Q: What does PBE0-D3(BJ)//ωB97X-D3(BJ) give for the gas-phase protolysis Rh(EtCp)(CO)2 + HI → RhI(CO)2 + EtCpH (EtCpH: 1-ethylcyclopentadiene) (remark: the same calculation in ωB97M-V missed its lab check on activation energies; the saddle lies below the separated products)?
A: The activation enthalpy at 298 K relative to the separated reactants on the singlet surface is 55.1 kJ mol⁻¹.

Q: What does PBE0-D3(BJ) give for the gas-phase reaction Zr(OH)3 → Zr(OH)2 + OH (remark: not checked against measurements; a ground state's spin is unsure)?
A: The DH_298 (bond dissociation enthalpy) is 544.6 kJ mol⁻¹ and the ΔS$_{rxn}$ at 298 K and 1 bar is 121 J/(mol K).

Task: estimate the r2SCAN+rVV10 result for SiH3(NiPr2) adsorbed on α-quartz SiO2(0001) with 9.7 geminal silanols per nm² (coverage 0.70 per nm², intact) (remark: this method missed its lab check).
Answer: E$_{ad}$ (negative values indicate attraction to the surface) -0.70 eV

Q: What does PBE0-D3(BJ)//ωB97X-D3(BJ) give for the gas-phase dissociative electron attachment e⁻ + c-C3F6O → C2F3O⁻ (SMILES F[C]1OC1(F)F) + CF3 (parent molecule: hexafluoropropylene oxide) (remark: not checked against measurements)?
A: The thermodynamic energy threshold E$_{thr}$ at 0 K is 1.86 eV.

Task: estimate the CCSD(T)//ωB97X-D3(BJ) result for the gas-phase dissociative ionization e⁻ + MeCpH → MeCp⁺ + H + 2 e⁻ (parent molecule: 1-methylcyclopentadiene) (remark: a ground state's spin is unsure).
Answer: thermodynamic energy threshold E$_{thr}$ at 0 K 11.53 eV

Task: estimate the HSE06 on r2SCAN geometries result for an O atom (bonded to 3 In; 2.87 Å from the defect) at interstitial H (charge -1; as a hydroxyl; nearest metals In at 2.5 Å, Zn at 2.5 Å, In at 2.8 Å, Ga at 2.9 Å and In at 3.0 Å) in InGaZnO$_4$ (amorphous, low density, 4.75 g/cm³) (remark: such values missed their lab check; a learned potential made the glass; metals trap two of the electrons, and in HSE06 such forms are almost never as stable as charge +1).
Answer: ¹⁷O QCC (C_Q) 5.54 MHz

Q: What does ωB97M-V with measured sublimation enthalpies and rev-vdW-DF2's formation energy of the solid give for the reaction Ru(tmm)(CO)3(g) + 6 AlH3(N(CH3)3)(g) → RuAl6(s) + CH3C(CH2)CH3(g) + 6 N(CH3)3(g) + 3 CO(g) + 8 H2(g) (tmm: trimethylenemethane) (remark: this method missed its lab check)?
A: The ΔH$_{rxn}$(298 K) is -1.29 eV.

Task: estimate the PBE0-D3(BJ)//ωB97X-D3(BJ) result for CH$_2$CHO → C$_2$H$_3$ + O (gas phase) (parent molecule: vinoxy radical) (remark: not checked against measurements).
Answer: D_0 5.50 eV

Task: estimate the rev-vdW-DF2 result for acetylacetone (enol) adsorbed on bare C54-TiSi2(001) (adsorbed without dissociation, 0.64/nm²) (remark: not checked against measurements; the thin slab distorts; the surface is metastable, as it has a lower form).
Answer: E$_{ad}$ (negative values indicate attraction to the surface) -2.29 eV

Q: What does HSE06 give for Ga on Al's site in α-Al2O3 [R-3c] (charge +1, spin 1/2, about C1 symmetry)?
A: The net spin magnetization summed over all Al sites is -0.02 electrons, the net spin magnetization summed over all Ga sites is 0.00 electrons and the net spin magnetization summed over all O sites is 1.02 electrons.

Task: estimate the LAK on r2SCAN geometries result for an O atom (bonded to 2 Ga and 1 Zn; 2.93 Å from the defect) at interstitial H (charge -1; as H on metal; nearest metals Ga at 1.6 Å, Ga at 2.5 Å, Zn at 2.8 Å, Zn at 2.9 Å and Zn at 3.4 Å) in amorphous 1:3:2 indium-gallium-zinc oxide (remark: such values missed their lab check; a learned potential made the glass; usually not the lowest form at this charge; includes a lasting rearrangement of the glass).
Answer: ¹⁷O QCC (C_Q) 5.66 MHz

Task: estimate the r2SCAN result for tellurium replacing iridium at the intrinsic stacking fault on the (111) plane in iridium (Ir) [Fm$\bar{3}$m] (remark: not checked against measurements).
Answer: E$_{seg}$ at the site nearest the fault plane, negative for binding -0.313 eV

Q: What does PBE0-D3(BJ)/SMD//B3LYP-D4 give for the aqueous reaction HCl + Hf(OH)3(OAl(OH)2(H2O)) → Al(OH)3(H2O) + HfCl(OH)3 (undissociated molecules at 1 mol/L in pure water, no explicit solvent) (remark: checked against only a few measurements)?
A: The free energy of reaction ΔG$_r$ (T = 25 °C) is -29.5 kJ mol⁻¹.

Task: estimate the LAK on r2SCAN geometries result for a Ga atom (neighbours O at 1.82, 1.85, 1.88 and 1.94 Å; nearest metal Ga at 2.94 Å; 4.19 Å from the defect) at interstitial H (charge 0; as H on metal; nearest metals Ga at 1.9 Å, Ga at 2.5 Å, In at 2.7 Å, Ga at 2.7 Å and In at 2.7 Å) in amorphous InGaO_x (In/Ga = 1/1) (remark: a learned potential made the glass; the isotropic part lacks core polarization; this form is never the stable one in HSE06).
Answer: Ga-69 isotropic HFCC 46.6 MHz, gallium-69 principal hyperfine value of least magnitude 43.2 MHz, ⁶⁹Ga HFC tensor principal value of intermediate magnitude 43.4 MHz and ⁶⁹Ga hyperfine principal value (largest in magnitude) 53.1 MHz

Q: What does PBEsol give for rutile TiO2 with 3 Ga for Ti and 1 interstitial Ga in 12 formula units (lowest arrangement found, stress-free, space group P1, the ideal rutile cell's axes a ≤ b, single domain at 0 K and fixed strain) (remark: the same calculation in r2SCAN+rVV10 missed its lab check; the rutile cell can't hold a distortion that may lower it; undoped rutile TiO2 comes out much too soft)?
A: The min. principal dielectric constant (static) is 48.0, the second-largest principal static dielectric constant is 54.4 and the largest principal static dielectric constant is 97.4.

Task: estimate the transition-state theory on PBE0-D3(BJ) result for the gas-phase reaction Fe(hfac)3 + H2O → Fe(OH)(hfac)2 + Hhfac (hfac: hexafluoroacetylacetonato) (remark: not checked against measurements; the saddle lies below the separated products; a ground state's spin is unsure; the barrier from the reactants' complex may be much higher).
Answer: lg(k′/s⁻¹) at 200 °C and 100 Pa coreactant partial pressure, pseudo-first-order -5.2, lg(k′/s⁻¹) at 300 °C and 100 Pa coreactant partial pressure, pseudo-first-order -3.8 and lg(k′/s⁻¹) at 400 °C and 100 Pa coreactant partial pressure, pseudo-first-order -2.9

Q: What does B3LYP-D4/C-PCM give for the second intermediate in the aqueous cleavage of the Si-Si bond of Si(SiH3)(SnH3)(OH)-SiH3 (a cluster model of SiGeSn) by F⁻ (3 further explicit waters, etchant at 1 mol/L, associative path; at this point: with the bond broken and a new group on the center)?
A: The r(Si–Si_leaving) is 4.091 Å, the new-bond length d(Si–F) is 1.647 Å and the entering group–reaction centre–leaving group bond angle is 104 °.

Q: What does transition-state theory on r2SCAN+rVV10 give for the reaction Ta(NMe2)5 → Ta(NMe2)4* + NMe2* (Ta(NMe2)5 = pentakis(dimethylamido)tantalum) at a full inhibitor layer of acetylacetone (enol) (bound by Hacac → C5H7O2* + ½ H2; 2.7 per nm²) on bare (111) face of copper (surface cell area 1.48 nm², p = 10 Pa) (remark: not checked against measurements; a product has no bond to the surface, and might desorb; an unconfirmed saddle; the inhibitors move aside, over an unknown barrier; the product can fall back, so it assumes a further step that takes 1 s; with estimated vibrations)?
A: The base-10 logarithm of the per-site net rate in s⁻¹ at 150 °C, assuming no competing reactions is -26.4, the base-10 logarithm of the per-site net rate in s⁻¹ at 250 °C, assuming no competing reactions is -24.2 and the base-10 logarithm of the per-site net rate in s⁻¹ at 350 °C, assuming no competing reactions is -22.7.

Q: What does transition-state theory with Eckart tunneling on r2SCAN-D4//ωB97X-D3(BJ) give for the gas-phase ligand exchange Si(CH3)3(N(CH3)2) + Zn(C2H5)2 → Si(CH2CH3)(CH3)3 + Zn(N(CH3)2)(C2H5) (remark: not checked against measurements)?
A: The log10 of the bimolecular rate constant in cm³/(molecule·s) at 100 °C (high-pressure limit) is -35.0, the log10 of the bimolecular rate constant in cm³/(molecule·s) at 200 °C (high-pressure limit) is -31.3, the log10 of the bimolecular rate constant in cm³/(molecule·s) at 300 °C (high-pressure limit) is -28.8 and the log10 of the bimolecular rate constant in cm³/(molecule·s) at 400 °C (high-pressure limit) is -27.1.

Q: What does B2GP-PLYP-D3(BJ)//ωB97X-D3(BJ) give for the gas-phase dissociative electron attachment e⁻ + AsEt2 → AsEt⁻ + C2H5 (remark: not checked against measurements)?
A: The thermodynamic energy threshold E$_{thr}$ at 0 K is 1.63 eV.

Task: estimate the ωB97X-D3(BJ) result for gaseous Ru(C4H6) (name: (butadiene)ruthenium).
Answer: shortest Ru–C bond length (central atom to ligand) 2.041 Å and longest Ru(center)–C(ligand) distance 2.059 Å

Task: estimate the r2SCAN-D4//ωB97X-D3(BJ) result for the gas-phase dissociative electron attachment e⁻ + nHexNH2 → CH3CH2CH2CH2CH2CHNH2 + H⁻ (parent molecule: hexylamine) (remark: not checked against measurements).
Answer: thermodynamic energy threshold E$_{thr}$ at 0 K 2.97 eV

Task: estimate the r2SCAN+rVV10 result for a wurtzite AlN(0001) film sandwiched between two Cu(111) electrodes under short-circuit boundary conditions (8 cation layers, fcc copper pseudomorphic to the film, single ferroelectric domain, abrupt junctions) (remark: not checked against measurements).
Answer: zero-field P$_z$ of the mid-film structure (layered hexagonal reference) 134.1 μC/cm2, electric flux density D at mid-thickness of the film 133.1 μC/cm2, ε$_{zz}$ at the film center (relative to bulk at the same in-plane lattice) -0.1 % and mean out-of-plane polar cation–anion displacement δ$_z$ in the bulk crystal 0.59 Å

Q: What does r2SCAN with HSE06 band edges give for W on Hf's site in HfZrO4 [Cmmm] (remark: a further charge may be stable)?
A: The upper limit of the stable charge-state range is 2 e and the lowest stable defect charge state is -1 e.

Q: What does r2SCAN with semicore states give for a Ga atom (bonded to 4 O at 1.84 to 1.92 Å) in amorphous InGaO_x (In/Ga = 2/1) (pristine, quenched model 2) (remark: such values missed their lab check; a learned potential made the glass)?
A: The nuclear quadrupole coupling constant C_Q of ⁷¹Ga is 15.0 MHz.

Q: What does ωB97M-V/SMD//B3LYP-D4 give for the aqueous cleavage of the B-O bond of B(OH)2-OSi(OH)3 (a cluster model of borosilicate glass) by water (helped by HF) (3 further explicit waters, etchant at 1 mol/L, associative path) (remark: this method missed its lab check)?
A: The relative electronic energy of the pre-reactive complex (separated reactants set to zero) is -47.9 kJ mol⁻¹, the TS1 electronic energy relative to the free reactants (B-O bond forms) is -23.0 kJ mol⁻¹, the electronic energy of the intermediate adduct with respect to the isolated reactants is -34.3 kJ mol⁻¹, the electronic energy of transition state 2, where the boron–oxygen bond breaks and 3 hydrogen transfers occur, relative to infinitely separated reactants is -0.1 kJ mol⁻¹ and the ΔE$_{el}$(separated reactants → product complex) is -47.1 kJ mol⁻¹.

Task: estimate the r2SCAN-D4/SMD//B3LYP-D4 result for the Si(OH)$_2$(OSiH$_3$)(CH$_2$CH$_2$CH$_3$) + HF reaction yielding SiF(OH)$_2$(CH$_2$CH$_2$CH$_3$) + SiH$_3$(OH) in water (1 molar in pure water, molecules treated as undissociated, explicit solvent omitted) (remark: checked against only a few measurements; the continuum hydrates HF too weakly).
Answer: free energy of reaction ΔG$_r$ (T = 25 °C) -35.3 kJ mol⁻¹

Q: What does ωB97X-D3(BJ) give for gaseous RhCl⁻ (doublet, anion of: rhodium monochloride)?
A: The r(Rh-Cl) is 2.327 Å.

Q: What does DD-PBE0 on HSE06 geometries give for iron at an interstitial site (Fe$_\text{i}$) in β-silicon nitride (Q = 0, S = 1, ~S$_6$)?
A: The net spin magnetization summed over all Fe sites is 2.26 electrons, the net spin magnetization summed over all N sites is -0.12 electrons and the net spin magnetization summed over all Si sites is -0.14 electrons.

Task: estimate the PBE0-D3(BJ)/SMD//B3LYP-D4 result for the aqueous cleavage of the Si-Si bond of Si(SiH3)(NH2)(OH)-SiH3 (a cluster model of silicon with nitrogen) by water (3 additional explicit water molecules, pure water, associative mechanism) (remark: this method missed its lab check).
Answer: Gibbs free energy of activation ΔG‡ at 25 °C for the greatest climb from the reactants or any previously reached minimum 63.8 kJ mol⁻¹ and log10 of the Eyring rate constant per bond (s⁻¹) in pure water at 25 °C 1.6

Q: What does r2SCAN give for diffusion of nitrogen-site fluorine via nitrogen vacancies in WC-type tantalum nitride (path: the lowest for long-range travel within one plane) (remark: a doubtful electronic state; not checked against measurements)?
A: The diffusion barrier is 3.58 eV.

Task: estimate the transition-state theory on HSE06-D3(BJ)//r2SCAN+rVV10 result for the reaction SiH3Cl(g) → SiH3* + Cl* (dissociative adsorption) at two bonded surface atoms (bare Si and bare Si) on Si(110) surface with its remaining dangling bonds terminated by H (surface supercell of 1.25 nm²) (remark: r2SCAN+rVV10 missed its lab check on barriers).
Answer: log10 of the surface reaction rate constant in s⁻¹, starting from the adsorbed state, at 800 °C 11.3 and log10 of the surface reaction rate constant in s⁻¹, starting from the adsorbed state, at 1000 °C 11.3